Simulation summary

[r2SCAN+rVV10] Cl diffusion along the coincidence interface of Ir(111) with two sheets of graphene, matched at 13:16 surface cells, rotated by 13.9°, graphene strained by -0.5% and -0.5% (remark: the same calculation in r2SCAN missed its lab check; an idealized interface): E_m(Cl_Ir–V_Ir) along [-101] = 2.12 eV, E_m(Cl_Ir–V_Ir) along [1-21] = 2.12 eV, energy barrier for Cl interstitial or interstitialcy migration along [-101] = 0.65 eV, energy barrier for Cl interstitial or interstitialcy migration along [1-21] = 0.65 eV